Calculated properties

Within WC, rutile PbO2 ((001) biaxial strain, ε = +1%) is found to have an energy relative to the unstrained cell of 1.283 meV/atom and a mean in-plane stress, positive in tension of 1.497 GPa.
Within r²SCAN, hexagonal Hf2InP in P63/mmc, No. 194 ((0001) biaxial strain, ε = +1.5%) (remark: doubtful) is found to have an energy relative to the unstrained cell of 4.630 meV/atom.
Within LDA, hcp Al (uniaxial [0001] strain of +0.8%) (remark: doubtful: the k-mesh, or the interpolation on it, may be too coarse) is found to have an energy relative to the unstrained cell of 0.638 meV/atom and a uniaxial stress, positive in tension of 1.491 GPa.
Within PBEsol, monoclinic CuAgGeS3 in Cm, No. 8 ((001) biaxial strain, ε = -2.25%) is found to have an energy relative to the unstrained cell of 5.573 meV/atom and a mean in-plane stress, positive in tension of -1.964 GPa.
monoclinic Mo2Ru7Co3 in Pm, No. 6 ([100]–[010] shear strain: +2.25%) was studied in SevenNet-0 (machine-learned potential), where its energy relative to the unstrained cell equals 0.251 meV/atom and its shear stress equals 0.474 GPa.
Be3Zn3S4Te2 in P3m1 (-1.5% biaxial strain in the (0001) plane) was studied in PBEsol, where its energy relative to the unstrained cell equals 4.684 meV/atom and its mean in-plane stress, positive in tension equals -2.528 GPa.
rhombohedral Mn4GaGe3 in R3, No. 146 ((10-10) biaxial strain, ε = +1.2%) was studied in MACE-MPA-0 (machine-learned potential), where its energy relative to the unstrained cell equals 2.623 meV/atom and its mean in-plane stress, positive in tension equals 2.515 GPa.
Ca2MoO5 in C2 (-2.25% biaxial strain in the (001) plane) was studied in SevenNet-0 (machine-learned potential), where its energy relative to the unstrained cell equals 5.331 meV/atom and its mean in-plane stress, positive in tension equals -2.452 GPa.
Within PBEsol, triclinic ZnSnGePAs in P1, No. 1 ((001) biaxial strain, ε = +1%) is found to have an energy relative to the unstrained cell of 1.680 meV/atom and a mean in-plane stress, positive in tension of 1.238 GPa.
Sn3S3Se2Te in P3m1 (+1.6% biaxial strain in the (0001) plane, other dimensions held) was studied in r2SCAN+D3(BJ), where its energy relative to the unstrained cell equals 5.496 meV/atom and its mean in-plane stress, positive in tension equals 2.070 GPa.
Within r²SCAN, hexagonal LaLi3Al2 in P6/mmm, No. 191 (uniaxial [11-20] strain of +0.5%) is found to have an energy relative to the unstrained cell of -1.695 meV/atom.
hexagonal BaTiSe3 (uniaxial [0001] strain of -2%) was studied in rMS-RPBEl, where its energy relative to the unstrained cell equals 3.047 meV/atom and its uniaxial stress, positive in tension equals -1.592 GPa.
Within PBEsol, orthorhombic ordered SnS0.75Te0.25 in Amm2, No. 38 ((100) plane strained biaxially by +1.6%, remaining dimensions unchanged) is found to have an energy relative to the unstrained cell of 3.877 meV/atom and a mean in-plane stress, positive in tension of 1.600 GPa.
Within PET-OMat-S (machine-learned potential), Ge4Si3C in R3m (+3% biaxial strain in the (11-20) plane, other dimensions held) is found to have an energy relative to the unstrained cell of 19.93 meV/atom and a mean in-plane stress, positive in tension of 5.088 GPa.
Within CHGNet 0.3.0 (machine-learned potential), orthorhombic CaAg2 in Imma, No. 74 ((001) biaxial strain, ε = +2%) is found to have an energy relative to the unstrained cell of 1.512 meV/atom and a mean in-plane stress, positive in tension of 0.484 GPa.
In3Ga4Sb4As3 in R3m (+3.6% biaxial strain in the (0001) plane) was studied in MACE-MPA-0 (machine-learned potential), where its energy relative to the unstrained cell equals 21.92 meV/atom and its mean in-plane stress, positive in tension equals 3.173 GPa.
Cu4HfZrSe6 in Pm (+0.8% uniaxial strain along [010]) was studied in PET-OMAD-S+D3(BJ) (machine-learned potential), where its energy relative to the unstrained cell equals 0.401 meV/atom and its uniaxial stress, positive in tension equals 0.844 GPa.
Within LDA, HfSnO4 in Pmn21 (+3% uniaxial strain along [001]) is found to have an energy relative to the unstrained cell of 3.698 meV/atom and a uniaxial stress, positive in tension of 3.457 GPa.
tetragonal Mg2SnSiN4 in I-4, No. 82 ((001) plane strained biaxially by -4.5%, remaining dimensions unchanged) was studied in PBEsol, where its energy relative to the unstrained cell equals 55.81 meV/atom and its mean in-plane stress, positive in tension equals -17.91 GPa.
Within SevenNet-l3i5 (machine-learned potential), tetragonal MnFe6Co in P4/mmm, No. 123 (uniaxial [001] strain of -1.5%) is found to have an energy relative to the unstrained cell of 0.358 meV/atom and a uniaxial stress, positive in tension of -0.699 GPa.
monoclinic TiSb3P in Pm, No. 6 ([010] axis strained by +3%, remaining dimensions unchanged) was studied in LDA (remark: doubtful), where its energy relative to the unstrained cell equals 6.974 meV/atom.
tetragonal PbSnO3 in I4/mcm, No. 140 ((001) biaxial strain, ε = -0.75%) was studied in rMS-RPBEl, where its energy relative to the unstrained cell equals 1.512 meV/atom and its mean in-plane stress, positive in tension equals -1.900 GPa.
Within PET-OMat-S (machine-learned potential), orthorhombic Hf5ZrC2P2 in Amm2, No. 38 ((100) biaxial strain, ε = +1.5%) is found to have an energy relative to the unstrained cell of 6.637 meV/atom and a mean in-plane stress, positive in tension of 4.330 GPa.
Within PET-OMat-S (machine-learned potential), hexagonal Sc3Sn3Si2 in P-62m, No. 189 ([1-100]–[11-20] shear strain: +3.6%) is found to have an energy relative to the unstrained cell of 2.148 meV/atom and a shear stress of 0.853 GPa.
trigonal CaPdPO6 in P312, No. 149 ((0001) biaxial strain, ε = -2.4%) was studied in PET-OMat-S (machine-learned potential), where its energy relative to the unstrained cell equals 14.03 meV/atom and its mean in-plane stress, positive in tension equals -8.140 GPa.
Within WC, monoclinic HfSn2TiS8 in C2/m, No. 12 ((001) biaxial strain, ε = +3.6%) is found to have an energy relative to the unstrained cell of 13.99 meV/atom and a mean in-plane stress, positive in tension of 2.853 GPa.
Within MACE-MPA-0+D3(BJ) (machine-learned potential), monoclinic ordered Zr0.5Ti0.5S2 in P2/m, No. 10 ((100) biaxial strain, ε = -3%) is found to have an energy relative to the unstrained cell of 21.37 meV/atom and a mean in-plane stress, positive in tension of -5.673 GPa.
Within MACE-MPA-0 (machine-learned potential), hexagonal Pt2Si in P-62m, No. 189 ([0001]–[1-100] shear strain: +2.25%) is found to have an energy relative to the unstrained cell of 1.408 meV/atom and a shear stress of 1.346 GPa.
Within MACE-MPA-0 (machine-learned potential), orthorhombic BeZnSeTe in Pmm2, No. 25 ((010) biaxial strain, ε = -1%) is found to have an energy relative to the unstrained cell of 1.803 meV/atom and a mean in-plane stress, positive in tension of -1.246 GPa.
Within MACE-MPA-0+D3(BJ) (machine-learned potential), trigonal ordered Al0.5Ga0.5N in P3m1, No. 156 (uniaxial [0001] strain of -1.2%) is found to have an energy relative to the unstrained cell of 1.640 meV/atom and a uniaxial stress, positive in tension of -3.908 GPa.
Within EAM (force field), monoclinic Ti4Mo3 in C2/m, No. 12 ((100) biaxial strain, ε = +1.5%) is found to have an energy relative to the unstrained cell of 6.706 meV/atom and a mean in-plane stress, positive in tension of 4.165 GPa.
Within MACE-MPA-0 (machine-learned potential), orthorhombic YbNiIn2 in Cmcm, No. 63 (uniaxial [010] strain of -2%) is found to have an energy relative to the unstrained cell of 1.261 meV/atom and a uniaxial stress, positive in tension of -0.919 GPa.